Simulation summary

| formula | space group | method | remark | ΔH_mix relative to LaAl2Si2 (I4/mmm) and LaAl2Sn2 (I4/mmm) [meV per atom] |
|---|---|---|---|---|
| LaAl2SnSi (lanthanum aluminum tin silicide) | Cmcm | GGA-PBEsol | doubtful: the cell and its end members may not have kept one structure | 31.82 |